First-principles data

When iron in an interstitial position (Fe$_\text{i}$) in beta-Ga$_2$O$_3$ is calculated with r²SCAN with HSE06 band edges (remark: a lower state may be missing; less sure for a partly filled d or f shell; the host's gap may be too narrow), the transition level above valence band (+2/+1) is 3.11 eV and the transition level below conduction band (+2/+1) is 1.08 eV.
We ran HSE06 hybrid DFT on interstitial Si in ferroelectric LiNbO3 in R3c (remark: a lower state may be missing; the guest may have taken a host atom's site; the host's gap is unsure; this method missed its lab check) and found that its transition level above valence band (+4/+2) is 4.13 eV and its transition level below conduction band (+4/+2) is 1.10 eV.
When an H atom at an interstitial site inside a suspended 1T-ZrS$_2$ monolayer is calculated with HSE06 hybrid DFT (remark: depends on the cell's size; the same atoms are lower as another defect; one charge is never the lowest in HSE06 (negative U); such values missed their lab check), the transition level above valence band (0/-1) is 0.91 eV, the transition level below conduction band (0/-1) is 1.15 eV and the transition level relative to the vacuum level (0/-1) is -6.20 eV.
We ran DD-RSH-CAM on an arsenic-for-oxygen substitution (As$_\text{O}$) in cubic Sc$_2$O$_3$ in No. 206 (remark: the host's gap may be too wide; this method missed its lab check) and found that its transition level above valence band (+3/+1) is 3.55 eV, its transition level below conduction band (+3/+1) is 3.72 eV, its transition level above valence band (+1/-1) is 4.52 eV and its transition level below conduction band (+1/-1) is 2.76 eV.
When interstitial F next to interstitial H in monoclinic HfO2 in P21/c (net spin 0 μB at charge 0 and 1 μB at charge -1) is calculated with HISS (remark: one charge is never the lowest (negative U); this method missed its lab check), the transition level above valence band (0/-1) is 6.35 eV and the transition level below conduction band (0/-1) is 0.23 eV.
We ran DD-RSH-CAM on arsenic in an interstitial position (As$_\text{i}$) in zinc-blende BN (remark: a lower state may be missing; a charge may not be stable; the guest may have taken a host atom's site; this method missed its lab check) and found that its transition level above valence band (+4/+3) is 0.17 eV and its transition level below conduction band (+4/+3) is 6.37 eV.
When Ru on Zr's site in monoclinic ZrO2 in P21/c is calculated with HSE06 hybrid DFT (remark: less sure for a partly filled d or f shell; the host's gap may be too narrow), the transition level above valence band (+2/+1) is 0.52 eV, the transition level below conduction band (+2/+1) is 4.74 eV, the transition level above valence band (+1/0) is 1.93 eV, the transition level below conduction band (+1/0) is 3.34 eV, the transition level above valence band (0/-1) is 2.75 eV and the transition level below conduction band (0/-1) is 2.52 eV.
We ran HSE06 hybrid DFT on an arsenic-for-silicon substitution (As$_\text{Si}$) in alpha-quartz SiO$_2$ (spin state with total moment 0 μB for defect charge +1 and 1 μB for defect charge 0) (remark: one charge is never the lowest (negative U)) and found that its transition level above valence band (+1/0) is 4.47 eV and its transition level below conduction band (+1/0) is 3.36 eV.
We ran r²SCAN+rVV10 + spin-orbit coupling on WS$_2$ (2H, freestanding monolayer, 2% biaxial tension) with W in place of one S atom (remark: such values missed their lab check) and found that its transition level above valence band (+1/0) is 0.40 eV, its transition level below conduction band (+1/0) is 1.03 eV, its transition level relative to the vacuum level (+1/0) is -5.39 eV, its transition level above valence band (0/-1) is 1.45 eV, its transition level below conduction band (0/-1) is -0.02 eV and its transition level relative to the vacuum level (0/-1) is -4.35 eV.
When the tin–vacancy complex (Sn$_\text{Ga}$–v$_\text{N}$) in wurtzite GaN (spin state with total moment 1 μB for defect charge +1 and 0 μB for defect charge 0) is calculated with r2SCAN meta-GGA (remark: this method missed its lab check), the transition level above valence band (+1/0) is 2.01 eV and the transition level below conduction band (+1/0) is 0.35 eV.
We ran G0W0@r²SCAN + r²SCAN+rVV10 relaxation energies on a fluorine-for-selenium substitution (F$_\text{Se}$) in 2H-WSe$_2$ (remark: not converged with the cell's size; not checked against measurements) and found that its transition level above valence band (+1/0) is 0.84 eV and its transition level above valence band (0/-1) is 1.34 eV.
When a vacancy of O next to a vacancy of Zn in InGaZnO4 in P2/m (with its cations ordered, in its lowest form at each charge) is calculated with HSE06 hybrid DFT (remark: one charge is only metastable; not checked against measurements), the transition level above valence band (+1/0) is 0.57 eV, the pressure coefficient of the transition level's height above the valence band (+1/0) is -9 meV/GPa and the pressure coefficient of the transition level's depth below the conduction band (+1/0) is 32 meV/GPa.
When a chromium-for-indium substitution (Cr$_\text{In}$) in bixbyite In$_2$O$_3$ in No. 206 (on In bonded to 6 O at 2.19 Å on average, magnetization 2 μB per cell at charge +1 and 3 μB per cell at charge 0, not the lowest-energy form at charge 0) is calculated with r2SCAN meta-GGA (remark: this method missed its lab check), the transition level above valence band (+1/0) is 1.23 eV and the transition level below conduction band (+1/0) is 0.44 eV.
We ran DD-RSH-CAM on a phosphorus-for-aluminum substitution (P$_\text{Al}$) in w-AlN and found that its transition level above valence band (+2/0) is 4.65 eV, its transition level below conduction band (+2/0) is 1.75 eV, its transition level above valence band (0/-2) is 5.33 eV and its transition level below conduction band (0/-2) is 1.07 eV.
In experiments on Si (Fd-3m), the defect level above the valence band is 0.62 eV (for Nb, donor, interstitial) and the defect level below the conduction band is 0.62 eV (single crystal, for Nb, donor, interstitial, DLTS). When interstitial Nb in diamond cubic Si in Fd-3m (net spin 2 μB at charge +1 and 1 μB at charge 0) is calculated with r2SCAN meta-GGA (remark: this method missed its lab check), the transition level above valence band (+1/0) is 0.32 eV and the transition level below conduction band (+1/0) is 0.45 eV.
We ran dielectric-dependent range-separated hybrid r²SCAN on Sb on Ga's site in free-standing monolayer GaS (remark: such values missed their lab check) and found that its transition level above valence band (+2/+1) is 0.91 eV, its transition level below conduction band (+2/+1) is 3.38 eV, its transition level relative to the vacuum level (+2/+1) is -6.42 eV, its transition level above valence band (+1/0) is 1.55 eV, its transition level below conduction band (+1/0) is 2.74 eV and its transition level relative to the vacuum level (+1/0) is -5.78 eV.
We ran HSE06 hybrid DFT on interstitial F in Ge4Se3S in P-1 (an ordered alloy) (remark: a lower state may be missing; this method missed its lab check) and found that its transition level above valence band (+1/-1) is 0.93 eV and its transition level below conduction band (+1/-1) is 0.54 eV.
We ran HSE06 hybrid DFT on substitutional Sb on the Ga site in freestanding GaTe monolayer (remark: a charge is only barely stable; such values missed their lab check) and found that its transition level above valence band (+2/+1) is 0.01 eV, its transition level below conduction band (+2/+1) is 2.17 eV and its transition level relative to the vacuum level (+2/+1) is -5.72 eV.
We ran r2SCAN meta-GGA on a missing silicon atom (v$_\text{Si}$) in β-Si$_3$N$_4$ (spin state with total moment 1 μB for defect charge -1 and 0 μB for defect charge -2) (remark: this method missed its lab check) and found that its transition level above valence band (-1/-2) is 1.13 eV and its transition level below conduction band (-1/-2) is 3.86 eV.
We ran HSE06 hybrid DFT on N on O's site in amorphous In-Ga-Zn oxide (In:Ga:Zn = 4:2:3) (mean over sites) (remark: a learned potential made the glass; not checked against measurements, and a related check on crystals missed) and found that its transition level above valence band (+1/-1) is 1.45 eV.
We ran HSE06 hybrid DFT on a missing oxygen atom (v$_\text{O}$) in ZrSiO$_4$ in No. 141 (global-minimum configuration found for each charge state) (remark: not checked against measurements) and found that its transition level above valence band (+2/0) is 3.37 eV, its pressure coefficient of the transition level's height above the valence band (+2/0) is -17 meV/GPa and its pressure coefficient of the transition level's depth below the conduction band (+2/0) is 45 meV/GPa.
We ran r²SCAN with HSE06 band edges on a phosphorus-for-tellurium substitution (P$_\text{Te}$) in α-TeO$_2$ (remark: a charge may not be stable; the host's gap may be too narrow; the carriers probably lie mostly on the host's atoms; this method missed its lab check) and found that its transition level above valence band (+1/0) is 2.29 eV, its transition level below conduction band (+1/0) is 1.88 eV, its transition level above valence band (0/-1) is 2.46 eV and its transition level below conduction band (0/-1) is 1.70 eV.
When Bi-site vacancy in a freestanding two-dimensional BiOCl monolayer is calculated with r²SCAN+rVV10 + spin-orbit coupling (remark: the same atoms are lower as another defect; such values missed their lab check), the transition level above valence band (0/-1) is 0.33 eV, the transition level below conduction band (0/-1) is 2.52 eV and the transition level relative to the vacuum level (0/-1) is -7.41 eV.
We ran DD-RSH-CAM on hydrogen in an interstitial position (H$_\text{i}$) in cubic BP (remark: not checked against measurements) and found that its transition level above valence band (+1/0) is 0.98 eV, its transition level below conduction band (+1/0) is 0.97 eV, its transition level above valence band (0/-1) is 1.29 eV and its transition level below conduction band (0/-1) is 0.66 eV.
We ran HSE06 on r²SCAN geometries on an extra Mo atom in organosilicate glass (SiCOH) with CH$_2$ as a quarter of its bridges (mean of per-cell minimum-energy sites) (remark: not checked against measurements; the glass is a bond-switching model; inside a band) and found that its transition level above valence band (+3/+2) is -0.31 eV.
We ran HSE06 hybrid DFT on molybdenum in an interstitial position (Mo$_\text{i}$) in A-type La$_2$O$_3$ (remark: a lower state may be missing; less sure for a partly filled d or f shell; r2SCAN misplaces the host's 4f levels; an unsure finite-size correction; the host's gap may be too narrow; this method missed its lab check) and found that its transition level above valence band (+6/+4) is 1.68 eV and its transition level below conduction band (+6/+4) is 3.59 eV.
When an oxygen-for-carbon substitution (O$_\text{C}$) in β-SiC (global-minimum configuration found for each charge state) is calculated with DD-r²SCAN (remark: not checked against measurements), the transition level above valence band (+1/0) is 2.48 eV, the pressure coefficient of the transition level's height above the valence band (+1/0) is 12 meV/GPa and the pressure coefficient of the transition level's depth below the conduction band (+1/0) is -13 meV/GPa.
When tantalum in an interstitial position (Ta$_\text{i}$) in zinc-blende AlSb is calculated with G0W0@r²SCAN + r²SCAN+rVV10 relaxation energies (remark: a lower state may be missing; spin-orbit coupling matters here, and is left out; less sure for a partly filled d or f shell; not converged with the cell's size; not checked against measurements), the transition level above valence band (0/-1) is 1.52 eV.
When copper atom replacing hafnium in a free-standing 1T-HfS$_2$ monolayer is calculated with r²SCAN+rVV10 (remark: an unsure charge correction; such values missed their lab check), the transition level above valence band (+2/+1) is -0.52 eV, the transition level below conduction band (+2/+1) is 2.15 eV and the transition level relative to the vacuum level (+2/+1) is -7.23 eV.
We ran dielectric-dependent range-separated hybrid r²SCAN on a pair of N-on-S defects facing each other across a suspended 2H-MoS$_2$ monolayer (remark: such values missed their lab check) and found that its transition level above valence band (0/-1) is 1.96 eV, its transition level below conduction band (0/-1) is 0.79 eV, its transition level relative to the vacuum level (0/-1) is -4.69 eV, its transition level above valence band (-1/-2) is 2.44 eV, its transition level below conduction band (-1/-2) is 0.31 eV and its transition level relative to the vacuum level (-1/-2) is -4.22 eV.
We ran r²SCAN with HSE06 band edges on C on O's site in MgAl2O4 spinel in Fd-3m (remark: the host's gap may be too narrow) and found that its transition level above valence band (+1/0) is 3.09 eV, its transition level below conduction band (+1/0) is 4.10 eV, its transition level above valence band (0/-1) is 4.20 eV, its transition level below conduction band (0/-1) is 2.98 eV, its transition level above valence band (-1/-2) is 5.43 eV and its transition level below conduction band (-1/-2) is 1.75 eV.
We ran HSE06 hybrid DFT on phosphorus in an interstitial position (P$_\text{i}$) in ferroelectric TaLiO$_3$ (remark: a lower state may be missing; the host's gap is unsure; this method missed its lab check) and found that its transition level above valence band (+3/-1) is 4.32 eV, its transition level below conduction band (+3/-1) is 1.17 eV, its transition level above valence band (-1/-3) is 4.71 eV and its transition level below conduction band (-1/-3) is 0.77 eV.